First-principles data

We ran DFT (LDA) on cubic BaO₃Pd (#221) and found that its volume is 12.9 Å3/atom.